Formula, Space group, Functional, Result
H5 La2 Rh2, #74, DFT-r2SCAN, "unscreened Drude ħω_p 4.93 eV; minimum principal-axis bare plasma energy ħω_p,min 4.84 eV; ħω of the lowest plasmon 12.30 eV; negative of the ratio of the real to the imaginary part of the permittivity at 633 nm 0.05; opaque-surface solar absorptance α_sol 47 %; light transmittance τ_v of a 10 nm layer 54 %"
NaInTeSe, Cc, r2SCAN+rVV10, In 5s PDOS per atom integrated over occupied states 1.0; VBM-referenced center of mass of the occupied In 5s partial DOS -5.65 eV; In 5p PDOS per atom integrated over occupied states 1.7; Te 5s PDOS per atom integrated over occupied states 1.7; VBM-referenced center of mass of the occupied Te 5s partial DOS -10.18 eV; Te 5p PDOS per atom integrated over occupied states 4.6